An N atom (in C8H24HfN4; bonded to 2 C and Hf, and to Si of the surface) of reacted Hf(NMe2)4 (turned into C8H24ClHfN4 (with Cl from the slab, on Si)) on Si0.5Ge0.5(100)-(2×1), with one Cl on each dimer atom (coverage 0.82 per nm²) was studied in r²SCAN on r²SCAN+rVV10 geometries (remark: one random arrangement of the alloy; other products may be lower), where its ground-state partial charge on N from Bader analysis equals -1.50 e, its final-state Bader charge of N, including the core-hole charge equals -1.32 e and its number of electrons gained by the adsorbate on core-hole formation from Bader analysis, which overestimates the charge transfer equals 0.24.
Within r²SCAN molecular dynamics, the recoil ejection of Br from the surface of a-HfO2 with OH at 6.7 per nm², then bromine-substituted (Br for OH, 0.8 per nm²) (PKA: outermost Br with 1 Br–Hf bond to the surface, E_PKA = 5.808 eV, direction: outward normal, cell: 1.19 nm², temperature: 0 K, one trajectory) (remark: a learned potential made the glass) is found to have a maximum attractive force on the departing Br atom of 1.54 eV/Å, an outward normal displacement of Br at peak force of 0.81 angstrom, an outgoing angle θ_out measured from the normal as the Br gets clear of the surface of 7 °, an in-plane kinetic energy of Br on leaving the surface of 0.03 eV, an instantaneous kinetic energy of the substrate atoms as the Br breaks clear of 0.08 eV and a max atomic displacement (slab atoms, at the time of Br escape) of 0.50 angstrom.
Within ωB97M-V//r²SCAN+rVV10, the reaction Co(N2H4)2* + 2 Cl* → CoCl2(N2H4)2(g) at the added Co atom (originally bonded to 4 Cl) on CoCl2(10-14) with one added CoCl2 unit (1.49 nm² cell) (remark: not checked against measurements; another spin state is close in energy) is found to have a desorption energy of the volatile etch product of 2.65 eV.
An O atom (bonded to 2 In and 1 Zn; 3.61 Å from the defect) at interstitial H (charge +1; as a hydroxyl; nearest metals In at 2.5 Å, In at 2.5 Å, In at 2.8 Å, In at 3.0 Å and In at 3.3 Å) in amorphous In-Ga-Zn oxide (In:Ga:Zn = 4:1:1) was studied in r2SCAN (remark: such values missed their lab check; a learned potential made the glass), where its ¹⁷O quadrupole coupling constant (C_Q) equals 4.39 MHz and its asymmetry parameter of the nuclear quadrupole interaction equals 0.51.
A Se substitutional neighboring a Cl interstitial defect in diamond cubic elemental silicon (minimum-energy configuration at every charge state) was studied in HSE06 (remark: it may have changed its form; a charge isn't stable at this strain), where its (+1/0) transition level above the valence band maximum under -2% biaxial (001) in-plane strain, for the lowest-energy orientation equals 0.900 eV.
N on O's site next to a vacancy of Al in θ-Al2O3 (C2/m) (charge -2, spin 1, on the Al site with 4 O at a mean 1.77 Å and the O site with 3 Al at a mean 1.83 Å, about Cs symmetry, nucleus: Al with 6 O at 1.81 to 2.08 Å, part of the defect, 6.33 Å from the atom with the most spin) was studied in HSE06 (remark: the isotropic part lacks core polarization), where its a_iso(²⁷Al) equals 0.00 MHz and its b(²⁷Al) = (A∥ − A_iso)/2 equals 0.07 MHz.
Within r2SCAN, interstitial H in amorphous In-Sn-Zn oxide (In:Sn:Zn = 3:1:2) (mean over O sites bonded to 3 In + 1 Zn) (remark: a learned potential made the glass; not checked against measurements) is found to have an energy relative to the mean O site, charge state +1 of 0.11 eV.
Within r2SCAN, an In atom (bonded to 6 O; 3.34 Å from the defect) at an O vacancy with one H 2.1 Å away (charge -1; as H on metal; the missing O was bonded to 2 In and 2 Zn; the metals nearest to the vacant site are Zn at 1.7 Å, In at 2.0 Å, Zn at 2.3 Å, In at 2.6 Å and Zn at 2.6 Å) in non-crystalline In-Zn oxide of metal composition In:Zn = 1:3 (remark: such values missed their lab check, which had only other elements; a learned potential made the glass; it may ionize in a larger cell; metals trap two of the electrons, and in HSE06 such forms are almost never as stable as charge +1) is found to have an indium-115 quadrupolar coupling C_Q of 133 MHz and an asymmetry parameter of the nuclear quadrupole interaction of 0.03.
A C atom occupying an O lattice site neighboring a W atom occupying an In lattice site in bixbyite diindium trioxide (Ia-3) (charge +1, on the In site with 6 O at 2.13 to 2.23 Å, atom: W with 1 C at 1.82 Å and 5 O at 1.94 to 2.39 Å, part of the defect) was studied in r²SCAN ΔSCF (remark: such values missed their lab check, which had only other elements), where its ΔEB(W 4f) relative to W_In (q = +3) equals -2.60 eV, its initial-state W 4f binding-energy shift with respect to the W_In defect with charge +3 equals -2.47 eV and its final-state component of the W 4f CLS (vs. W_In with q = +3) equals -0.13 eV.
Within HSE06, a Re atom occupying a Sn lattice site in rutile tin(IV) oxide (charge +2, spin 1/2, about D2h symmetry, nucleus: O with 3 Sn at 2.04 to 2.07 Å, 5.67 Å from the atom with the most spin, mean of 4 alike) is found to have a ¹⁷O A_iso of -0.67 MHz, a ¹⁷O anisotropic hfi parameter (A∥ − a)/2 of -0.19 MHz, an electric quadrupole interaction constant eQV_zz/h of O-17 of 6.65 MHz, a nuclear quadrupole coupling asymmetry η of 0.13, a local spin population from Voronoi analysis of 0.001 electrons and a net p-electron spin within the atom's projector augmented-wave sphere of 0.001 electrons.
Within HSE06 on r²SCAN geometries, a Ga atom (bonded to 4 O; 3.95 Å from the defect) at an O vacancy holding one H (charge -1; as H on metal; the missing O was bonded to 1 Ga and 3 Zn; nearest metals Zn at 1.3 Å, Ga at 1.7 Å, Zn at 2.0 Å, Zn at 2.1 Å and Zn at 3.2 Å) in non-crystalline Ga-Zn oxide of metal composition Ga:Zn = 1:2 (remark: such values missed their lab check; a learned potential made the glass; it may ionize in a larger cell; metals trap two of the electrons, and in HSE06 such forms are almost never as stable as charge +1) is found to have a ⁷¹Ga quadrupolar coupling constant C_Q of 16.5 MHz.
An O atom (bonded to 1 In and 2 Ga; 2.89 Å from the defect) at an O vacancy holding one H (charge -1; as H on metal; the missing O was bonded to 3 Ga; nearest metals Ga at 1.6 Å, Ga at 1.8 Å, Ga at 2.5 Å, Ga at 3.4 Å and Ga at 3.6 Å) in non-crystalline In-Ga oxide of metal composition In:Ga = 1:5 was studied in r2SCAN (remark: not checked against measurements; a learned potential made the glass; metals trap two of the electrons, and in HSE06 such forms are almost never as stable as charge +1; without the cell's charged background, about 0.2 eV higher per unit of positive charge; with the core hole its sign may differ), where its initial-state oxygen 1s core-electron binding energy minus its mean value in the film without defects equals 0.46 eV and its O 1s binding energy shift in the initial-state approximation, relative to the same atom without the defect equals 0.01 eV.
the reaction Ni(CH3CH(CH2)CH3)Cl* + H* → NiCl* + CH3CH(CH3)CH3* on Al-terminated Ni2Al3(10-11) was studied in r²SCAN+rVV10//rev-vdW-DF2 (remark: this method puts whole depositions too far uphill), where its ΔEr (each adsorbed species calculated separately) equals 0.17 eV.
A C atom (bonded to H, 2 C and Zr, and to W of the surface; one of 2 alike) of intact adsorbed ZrCp(NMe2)3 on clean W(110) surface (adsorbed at a surface density of 0.88 × 10¹⁴ per cm²) was studied in RPBE ΔSCF on r²SCAN+rVV10 geometries (remark: not checked against measurements; partly dissociated, with a bond stretched by over 18%), where its core-level C 1s binding-energy shift (relative to C bonded to H, 2 C and Zr in gaseous ZrCp(NMe2)3, after adding the adsorbate-free surface's work function) equals -0.84 eV.
Within optB88-vdW//rev-vdW-DF2, Zr–CH3C(CH2)CH3 bond cleavage in Zr(CH3C(CH2)CH3)F3* to ZrF3* + CH3C(CH2)CH3* on the Al-terminated (110) surface of D023-ZrAl3 (remark: the same calculation in rev-vdW-DF2 missed its lab check) is found to have a forward activation barrier from the adsorbed reactant of 1.31 eV.
Within r²SCAN+rVV10, cubic rocksalt (B1) GaN with lithium and hafnium substituting 2.08% and 4.17% of the cations, respectively (cell and ions relaxed to zero stress, single Ga45Hf2LiN48 SQS cell) is found to have an effective coordination number of Ga of 5.9, a mean bond length around Ga of 2.107 angstrom, an effective coordination number of Li of 6.0, a mean bond length around Li of 2.220 angstrom, an effective coordination number of Hf of 6.0 and a mean bond length around Hf of 2.158 angstrom.